Computed values

Calculations on an originally pristine, bare β-phase Si3N4(10-10) surface with 3 O in place of 2 N at each of 6.0 locations per square nanometer (A = 1.32 nm² per surface cell) with rev-vdW-DF2//r2SCAN+rVV10 (remark: the slab may be too thin) yield a ΔE_vac vs. the unmodified surface (referenced to the potential deep in the slab) of -0.56 eV.